Simulation summary

* O3 adsorbed on β-Si3N4(0001) with 6.0 Cl and 6.0 NH per nm², coverage 0.67 per nm², reacted: O3Cl (with Cl from the surface, on Si): ωB97M-V//r2SCAN+rVV10 (remark: not checked against measurements; other products may be lower) adsorption energy of the reacted state relative to the gas-phase molecule (negative if exothermic) -0.61 eV